{"formula": "CaAgI3", "sg": "R-3", "case": "(10-14) surface", "xc": "r²SCAN", "surface formation energy [J/m^2]": 0.12}
{"formula": "Ga2LiSbTe2", "sg": "I-4m2", "case": "(001) face", "xc": "r2SCAN+rVV10", "remark": "may be polar", "surface formation energy [J/m^2]": 0.71}
{"formula": "In2Y7CN4", "sg": "P-3m1", "case": "(10-13) face", "xc": "r²SCAN", "surface formation energy [J/m^2]": 1.15}
{"formula": "V2NbBi2Cs3O12", "sg": "C2/c", "case": "(010) face", "xc": "r²SCAN", "surface formation energy [J/m^2]": 0.26}